α-quartz SiO2 in P3221, Ge on Si's site next to Ge on Si's site, charge 0, atom: O with 2 Ge at 1.74 Å, 1.7 Å from the defect | PBEsol ΔSCF on r2SCAN geometries (remark: such values missed their lab check) | ΔBE(O 1s) vs. defect-free bulk: -0.26 eV
anatase titanium dioxide, vanadium dopant on a Ti site, charge +1, atom: O with 1 V at 1.79 Å and 2 Ti at 2.04 to 2.09 Å, 1.8 Å from the defect | PBEsol ΔSCF on r2SCAN geometries (remark: such values missed their lab check) | ΔBE(O 1s) vs. defect-free bulk: 0.21 eV
amorphous In-Zn oxide (In:Zn = 1:2), O atom (of a hydroxyl; neighbours Zn at 2.04 Å (which has 4 O), In at 2.17 Å (6 O), In at 2.24 Å (5 O); H at 0.979 Å; 0.98 Å from the defect) at interstitial H (charge +1; as a hydroxyl; nearest metals Zn at 2.5 Å, In at 2.5 Å, In at 2.7 Å, In at 2.7 Å and In at 2.8 Å) | r2SCAN ΔSCF (remark: a learned potential made the glass; without the cell's charged background, about 0.2 eV higher per unit of positive charge) | EB(O 1s) − ⟨EB(O 1s, defect-free film)⟩: 1.81 eV
sapphire (alumina), aluminum–oxygen divacancy, charge -1, atom: O with 3 Al at 1.74 to 1.84 Å, 2.0 Å from the defect | r2SCAN ΔSCF (remark: such values missed their lab check) | ΔBE(O 1s) vs. defect-free bulk: -1.86 eV | initial-state component of the oxygen 1s XPS chemical shift, referenced to the defect-free host: -2.02 eV | final-state contribution to the O 1s core-level shift relative to the perfect crystal: 0.16 eV
InGaZnO4 quenched into the amorphous state at 270 K ps⁻¹, O atom (neighbours Zn at 1.93 Å (which has 4 O), Zn at 2.05 Å (4 O), In at 2.18 Å (6 O), In at 2.39 Å (6 O); 2.59 Å from the defect) at an O vacancy (charge 0; the missing O was bonded to 1 In, 1 Ga and 2 Zn; nearest metals Ga at 1.5 Å, Zn at 1.8 Å, In at 2.3 Å, Zn at 2.6 Å and Ga at 3.4 Å) | HSE06 ΔSCF on r2SCAN geometries (remark: not checked against measurements; a learned potential made the glass; the structure isn't a minimum in HSE06; includes a lasting rearrangement of the glass) | EB(O 1s) − ⟨EB(O 1s, defect-free film)⟩: -0.37 eV
bare AlN(10-10), O atom (bonded to C, and to Al of the surface) of intact adsorbed acetylacetone (enol), coverage 1.08 per nm² | r2SCAN ΔSCF on r2SCAN+rVV10 geometries (remark: not checked against measurements; at best metastable, as a reacted form is lower) | core-level shift (CLS) of O 1s with respect to O bound to C in the free acetylacetone molecule: -0.88 eV | initial-state part of the O 1s shift (relative to O bonded to C in gaseous Hacac): 0.11 eV | final-state (screening) part of the O 1s shift (relative to O bonded to C in gaseous Hacac): -0.99 eV
clean m-ZrO2(-111), O atom (in C5HF6O2; bonded to C, and to Zr of the surface; one of 2 alike) of reacted hexafluoroacetylacetone (enol) (split into C5HF6O2 (on Zr) and H (on O)), adsorbed at a surface density of 0.75 × 10¹⁴ per cm² | HSE06 ΔSCF on r2SCAN+rVV10 geometries (remark: not checked against measurements; other products may be lower) | core-level O 1s binding-energy shift (relative to O bonded to C in gaseous Hhfac): -1.51 eV
wurtzite zinc oxide, Mo dopant on a Zn site, charge +4, atom: O with 1 Mo at 1.81 Å and 2 Zn at 2.17 Å, 1.8 Å from the defect | PBEsol ΔSCF on r2SCAN geometries (remark: such values missed their lab check; less sure, as charge may have moved towards the hole) | ΔBE(O 1s) vs. defect-free bulk: 2.70 eV
amorphous-phase Ga2O3, O atom (neighbours Ga at 1.84 Å (which has 5 O), Ga at 1.86 Å (4 O), Ga at 1.88 Å (5 O); 2.57 Å from the defect) at interstitial H (charge -1; as H on metal; nearest metals Ga at 1.6 Å, Ga at 2.8 Å, Ga at 2.9 Å, Ga at 3.0 Å and Ga at 3.2 Å) | HSE06 ΔSCF on r2SCAN geometries (remark: not checked against measurements; a learned potential made the glass; usually not the lowest form at this charge; without the cell's charged background, about 0.2 eV higher per unit of positive charge) | EB(O 1s) − ⟨EB(O 1s, defect-free film)⟩: -0.35 eV
amorphous In-Ga-Zn oxide (In:Ga:Zn = 1:2:1), O atom (of those within 4 Å) whose 1s level changes most at an O vacancy holding one H (charge -1; with two electrons trapped on metals) | HSE06 ΔSCF on r2SCAN geometries (remark: not checked against measurements; a learned potential made the glass; without the cell's charged background, about 0.2 eV higher per unit of positive charge; some sites may ionize in a larger cell; some sites aren't minima in HSE06; some sites include a lasting rearrangement of the glass; most sites are probably less stable than at charge +1) | ΔEB(O 1s) relative to the O average in the defect-free film (mean of 12 sites): -0.30 eV | O 1s chemical shift with respect to the average O 1s binding energy in the defect-free film, lowest of 12 sites: -1.02 eV | O 1s chemical shift with respect to the average O 1s binding energy in the defect-free film, highest of 12 sites: 0.30 eV
amorphous phase of In-Ga-Zn-O with 2:1:1 cation stoichiometry, O atom (of a hydroxyl; neighbours Zn at 1.98 Å (which has 5 O), In at 2.06 Å (5 O); H at 0.985 Å; 0.98 Å from the defect) at interstitial H (charge +1; as a hydroxyl; nearest metals Zn at 2.5 Å, In at 2.5 Å, In at 2.6 Å, Ga at 2.7 Å and In at 3.1 Å) | HSE06 ΔSCF on r2SCAN geometries (remark: a learned potential made the glass; without the cell's charged background, about 0.2 eV higher per unit of positive charge) | EB(O 1s) − ⟨EB(O 1s, defect-free film)⟩: 0.96 eV
a-ZrO2-coated a-Al2O3, O atom (bonded to 3 Zr at 2.08 to 2.25 Å; 5.2 Å from the defect's centre; 4.4 Å into the amorphous ZrO2 from the interface) at an O vacancy (charge +2; 1.7 Å into the amorphous ZrO2 from the interface) in a stack | PBEsol ΔSCF on HSE06 geometries (remark: atoms' shifts narrowly missed their lab check; one small model of the interface; includes a wider rearrangement of the stack) | ΔBE (O 1s, same atom, with defect minus without): 0.77 eV | O 1s ΔBE, initial-state part (with defect minus without, same atom): 0.77 eV | O 1s ΔBE, final-state part (with defect minus without, same atom): 0.00 eV
amorphous Al2O3 on amorphous InGaZnO4, O atom (bonded to 1 H at 0.99 Å, 1 Ga at 1.90 Å and 1 Zn at 1.99 Å; bonded to the added H; 2.2 Å into the amorphous InGaZnO4 from the interface) at a Ga vacancy with added 2 H (charge +1; 2.0 Å into the amorphous InGaZnO4 from the interface) in a stack | HSE06 ΔSCF (remark: atoms' shifts narrowly missed their lab check; one small model of the interface; includes a wider rearrangement of the stack; a lower structure may be missing) | ΔBE (O 1s, same atom, with defect minus without): 1.91 eV
amorphous In2O3, O atom (neighbours In at 2.04 Å (which has 5 O), In at 2.12 Å (6 O), In at 2.13 Å (5 O); 2.6 Å from the defect) at an O vacancy (charge +2; the missing O was bonded to 4 In; nearest metals In at 2.3 Å, In at 2.5 Å, In at 2.5 Å, In at 2.6 Å and In at 3.1 Å) | HSE06 ΔSCF on r2SCAN geometries (remark: not checked against measurements; a learned potential made the glass; without the cell's charged background, about 0.2 eV higher per unit of positive charge) | EB(O 1s) − ⟨EB(O 1s, defect-free film)⟩: 0.01 eV
amorphous phase of In-Ga-Zn-O with 3:1:1 cation stoichiometry, O atom (neighbours Ga at 1.86 Å (which has 4 O), Zn at 1.96 Å (3 O), Zn at 2.08 Å (4 O), In at 2.16 Å (5 O); 2.44 Å from the defect) at an O vacancy holding two H (charge 0; as two H on metals; the missing O was bonded to 2 In and 2 Zn; nearest metals Zn at 1.9 Å, In at 2.2 Å, Zn at 2.5 Å, In at 2.5 Å and Zn at 3.0 Å) | r2SCAN ΔSCF (remark: not checked against measurements; a learned potential made the glass) | EB(O 1s) − ⟨EB(O 1s, defect-free film)⟩: 0.85 eV
amorphous phase of In-Ga-Zn-O with 2:2:1 cation stoichiometry, O atom (neighbours Ga at 1.95 Å (which has 5 O), Zn at 2.09 Å (5 O), In at 2.11 Å (5 O), In at 2.15 Å (6 O)), quenched structure 6, no defects | HSE06 ΔSCF on r2SCAN geometries (remark: not checked against measurements; a learned potential made the glass) | EB(O 1s) − ⟨EB(O 1s, defect-free film)⟩: -0.12 eV
monoclinic hafnium oxide, pair made of H in an interstitial position and N in an interstitial position, charge 0, atom: O with 1 N at 1.49 Å and 3 Hf at 2.18 to 2.21 Å, 1.5 Å from the defect | PBEsol ΔSCF on r2SCAN geometries (remark: such values missed their lab check) | O 1s core-level shift relative to the same site in the perfect crystal: 2.18 eV | O 1s binding energy minus its site-averaged value in the defect-free lattice: 1.94 eV
amorphous phase of In-Ga-Zn-O with 3:1:2 cation stoichiometry, O atom (neighbours In at 2.06 Å (which has 4 O), In at 2.07 Å (5 O), In at 2.17 Å (5 O); 2.08 Å from the defect) at an O vacancy (charge +2; the missing O was bonded to 2 In and 1 Ga; nearest metals In at 2.3 Å, In at 2.4 Å, Ga at 2.6 Å, Zn at 3.4 Å and Ga at 3.5 Å) | r2SCAN ΔSCF (remark: not checked against measurements; a learned potential made the glass; without the cell's charged background, about 0.2 eV higher per unit of positive charge) | EB(O 1s) − ⟨EB(O 1s, defect-free film)⟩: 0.12 eV
amorphous phase of In-Ga-Zn-O with 1:1:2 cation stoichiometry, O atom (of a hydroxyl; neighbours Ga at 1.97 Å (which has 5 O), Zn at 2.10 Å (4 O), Zn at 2.21 Å (4 O); H at 0.971 Å; 0.97 Å from the defect) at interstitial H (charge +1; as a hydroxyl; nearest metals Ga at 2.3 Å, Zn at 2.4 Å, Zn at 2.5 Å, Zn at 2.6 Å and In at 3.1 Å) | r2SCAN ΔSCF (remark: a learned potential made the glass; without the cell's charged background, about 0.2 eV higher per unit of positive charge) | EB(O 1s) − ⟨EB(O 1s, defect-free film)⟩: 2.09 eV
amorphous In-Zn oxide (In:Zn = 1:5), O atom (neighbours Zn at 1.95 Å (which has 4 O), Zn at 1.96 Å (4 O), Zn at 2.00 Å (2 O), Zn at 2.24 Å (5 O); 3.77 Å from the defect) at an O vacancy holding one H (charge -1; as H on metal; the missing O was bonded to 4 Zn; nearest metals Zn at 1.8 Å, Zn at 1.9 Å, Zn at 2.2 Å, Zn at 2.8 Å and Zn at 3.4 Å) | HSE06 ΔSCF on r2SCAN geometries (remark: not checked against measurements; a learned potential made the glass; it may ionize in a larger cell; metals trap two of the electrons, and in HSE06 such forms are almost never as stable as charge +1; without the cell's charged background, about 0.2 eV higher per unit of positive charge) | EB(O 1s) − ⟨EB(O 1s, defect-free film)⟩: -0.82 eV
amorphous In-Ga-Zn oxide (In:Ga:Zn = 10:1:1), O atom (of those within 4 Å) whose 1s level changes most at an O vacancy (charge 0) | HSE06 ΔSCF on r2SCAN geometries (remark: not checked against measurements; a learned potential made the glass; most sites may ionize in a larger cell; some sites include a lasting rearrangement of the glass) | ΔEB(O 1s) relative to the O average in the defect-free film (mean of 14 sites): 0.06 eV | O 1s chemical shift with respect to the average O 1s binding energy in the defect-free film, lowest of 14 sites: -0.61 eV | O 1s chemical shift with respect to the average O 1s binding energy in the defect-free film, highest of 14 sites: 0.55 eV | 1-sigma scatter of the oxygen 1s core-electron binding energy shift (ΔCEBE) across 14 sites: 0.41 eV | mean core-level binding-energy shift ΔEB of O 1s (3 sites bonded to 2 In and 1 Ga, zero at the O average of the defect-free film): 0.35 eV | mean shift in O 1s core-electron binding energy (ΔCEBE) across the 5 sites whose first coordination shell is 4 In, measured from the O average in the defect-free film: 0.01 eV
nitrided SiO2 on the (0001) and (000-1) faces of 4H-SiC, O atom (bonded to 1 H at 1.03 Å and 1 Si at 1.58 Å with an angle of 126°; bonded to the added H; 1.5 Å into the amorphous SiO2 from the interface at the C face (000-1) of 4H-SiC) at interstitial H (charge -1; 0.7 Å into the amorphous SiO2 from the interface at the C face (000-1) of 4H-SiC) in a stack | r2SCAN ΔSCF on HSE06 geometries (remark: atoms' shifts narrowly missed their lab check; one small model of the interface; the H stays a proton, with its electrons on the stack's own atoms) | ΔBE (O 1s, same atom, with defect minus without): -1.69 eV
Mo(110)/a-Al2O3/Mo(110) stack with 6.2 extra O atoms per nm², O atom (bonded to 1 Si at 1.63 Å and 2 Al at 1.78 to 2.00 Å; bonded to the added Si; 3.3 Å into the amorphous Al2O3 from the electrode's outer plane) at Si on Al's site (2.9 Å into the amorphous Al2O3 from the electrode's outer plane) in a stack | PBEsol ΔSCF on r2SCAN geometries (remark: atoms' shifts narrowly missed their lab check; one small model of the interface; the stack has a lower, rebuilt form; includes a wider rearrangement of the stack; the shift's zero is unsure by a few tenths of an eV) | shift in the oxygen 1s core-electron binding energy from its mean between 3 and 5.5 Å from the metal in defect-free amorphous Al2O3: 1.27 eV | O 1s initial-state BE shift relative to the average for atoms between 3 and 5.5 Å from the metal in pristine amorphous Al2O3: 1.13 eV | screening part of the O 1s XPS chemical shift, measured from the mean line position 3–5.5 Å away from the metal in amorphous Al2O3 with the defect absent: 0.14 eV
pristine Ir(111), O atom (bonded to C and Si, and to Ir of the surface) of intact adsorbed SiMe3(OMe), adsorbed at a surface density of 0.98 × 10¹⁴ per cm² | PBEsol ΔSCF on r2SCAN+rVV10 geometries (remark: not checked against measurements) | core-level O 1s binding-energy shift (relative to O bonded to C and Si in gaseous SiMe3(OMe), after adding the adsorbate-free surface's work function): -0.10 eV